crystal, symmetry, system, theory, remark, result
alpha-PbO2-type SnO2, Pbcn, -4.5% biaxial strain in the (100) plane, rigid-ion Morse (force field), -, "energy relative to the unstrained cell 48.57 meV/atom; mean in-plane stress, positive in tension -15.40 GPa"
WRe2S4Se2, "P-6m2, No. 187", -, mBEEF, doubtful, net moment 0.11 μB per atom